Computed values

rMGGAC gives Mg2Al2S2Se3 (space group P-3m1) a mean electron effective mass of 0.41 electron masses.
WC predicts that monoclinic Ag2In2GeO6 (space group C2/m) has a mean electron effective mass of 0.41 electron masses.
SG4 predicts that tetragonal CaPb4TeSe4 (space group I4/m) has a mean electron effective mass of 0.19 electron masses.
HSE06 predicts that a 2D slab of monoclinic CrAlSe3 (space group P2_1/m) (1L) has a mean electron effective mass of 0.89 electron masses.
WC predicts that Cd2ZnSeTe2 (space group Cmc21) has a mean electron effective mass of 0.06 electron masses.
MGGAC gives a 2D slab of monoclinic PoHgSe2 (space group C2/m) (3-layer stack) a mean electron effective mass of 0.34 electron masses.
LMBJ predicts that orthorhombic SrCaGeS4 (space group Fdd2) has a mean electron effective mass of 0.65 electron masses.
LDA gives rhombohedral Ge5S2Se2Te (space group R3m) (remark: doubtful: the gap is so narrow that the bands may be inverted) a mean electron effective mass of 0.41 electron masses.
HISS gives monoclinic In2Ga4Te5Se (space group Cm) a mean electron effective mass of 0.21 electron masses.
r2SCAN+D4 predicts that tetragonal NaBeP (space group P4/nmm) (remark: doubtful) has a mean electron effective mass of 0.45 electron masses.
LDA gives orthorhombic Zr2S3Se (space group Pmn2_1) a mean electron effective mass of 0.67 electron masses.
HSE06 gives KTlCdSiS4 (space group I222) (remark: doubtful) a mean electron effective mass of 0.88 electron masses.
PBEsol predicts that HgZn2S2Se (space group P3m1) has a mean electron effective mass of 0.07 electron masses.
r2SCAN gives Rb2MgFeH6 (space group P-3m1) a mean electron effective mass of 1.42 electron masses.
r2SCAN predicts that triclinic SrSbVO5 (space group P-1) has a mean electron effective mass of 2.51 electron masses.
vdW-DF3-opt1 predicts that delta-phase Y4Zr3O12 has a mean electron effective mass of 0.95 electron masses.